Calculated properties

Within optB88-vdW, the (11-20) surface of barium silver arsenide BaAgAs (P6_3/mmc, #194) (9.0-Å-thick slab) is found to have an ionisation energy of 3.50 eV.
Within PBE+D4, the (11-20) surface of Ga2NP (R3m, #160) (3.5-Å-thick slab) is found to have an ionisation energy of 5.70 eV.
Within HSE03, the (100) surface of In3NAs2 (Imm2, #44) (4.0-Å-thick slab) is found to have an ionisation energy of 5.62 eV.
The (010) surface of CdZnSSe (Pmc21) (7.0 Å film) was studied in DFT (PBEsol), where its ionisation energy equals 5.77 eV.
The (110) surface of diamond (C) (11.4 Å film with H-terminated surfaces) was studied in DFT (PBE), where its ionisation energy equals 3.06 eV.
A two-dimensional crystal of Ga2SeS (P6_3mc, #186) (layer count 1) was studied in LDA+SOC (remark: doubtful), where its ionisation energy equals 6.07 eV.
A two-dimensional crystal of AlBP2 was studied in PBE0@PBE, where its ionisation energy equals 6.18 eV.
A film, in (001) orientation, of Al2Si2O7 (film thickness ~9 Å, plane indexed on the ordered lattice, Ga replacing the outermost Al atoms) was studied in HSE06 hybrid DFT, where its ionisation energy equals 7.94 eV.
The (11-20) surface of Al3PAs2 (P3m1, #156) (5.9-Å-thick slab) was studied in PBE+D3, where its ionisation energy equals 5.41 eV.
The (110) surface of rutile GeO2 (P42/mnm) (6.3 Å film) was studied in DFT (PBE), where its ionisation energy equals 8.03 eV.
The (010) surface of Zn3Hg2S4Se (Imm2, #44) (4.0-Å-thick slab) was studied in r²SCAN+D4, where its ionisation energy equals 5.46 eV.
A two-dimensional crystal of Bi2Sb2SeTe5 was studied in r2SCAN meta-GGA, where its ionisation energy equals 5.32 eV.
The (010) surface of barium lanthanum niobium oxide Ba2LaNbO6 (C2/m, #12) (9.2-Å-thick slab) was studied in DFT (PBE), where its ionisation energy equals 5.02 eV.
Within PBE+D3, the (110) surface of SnGeO4 (I4_1md, #109) (9.4-Å-thick slab) is found to have an ionisation energy of 8.05 eV.
Within DFT (PBEsol), a two-dimensional crystal of BiSbTe3 is found to have an ionisation energy of 5.14 eV.
The (11-20) surface of SnGeSTe (R3m, #160) (6.2-Å-thick slab) was studied in DFT (PBEsol), where its ionisation energy equals 4.54 eV.
Within HSE06@PBE, a two-dimensional crystal of Sb2S3 (R-3m, #166) (layer count 1) is found to have an ionisation energy of 6.05 eV.
A two-dimensional crystal of Sn2SSe2Te (Pm, #6) (layer count 1) was studied in r²SCAN+D3(BJ) (remark: doubtful), where its ionisation energy equals 5.74 eV.
Within HSE06@PBE, the (001) surface of rock-salt RbF (Fm-3m, #225) (14.4-Å-thick slab) is found to have an ionisation energy of 7.44 eV.
The (010) surface of SiO2 (Cc) (4.4 Å film) was studied in PBE+D3(BJ), where its ionisation energy equals 8.26 eV. Measurements on SiO2 (amorphous) find an ionisation energy of 9.4 eV.
Within RPBE+D3(BJ), the (110) surface of zinc-blende InP (F-43m, #216) (10.5-Å-thick slab) is found to have an ionisation energy of 5.24 eV. When the (110) surface of InP (F-43m) is measured, the ionisation energy is 5.69 eV ((110) face, photothreshold).
Within r2SCAN meta-GGA, the (0001) surface of scandium indium oxide ScInO3 (R-3, #148) (14.2-Å-thick slab) is found to have an ionisation energy of 6.35 eV.
The (10-10) surface of w-InN (15.5-Å-thick slab) was studied in HSE06 hybrid DFT, where its ionisation energy equals 5.73 eV.
Within DFT-LDA, a two-dimensional crystal of WSSe (R3m, #160) (4 ML) (remark: doubtful) is found to have an ionisation energy of 3.59 eV.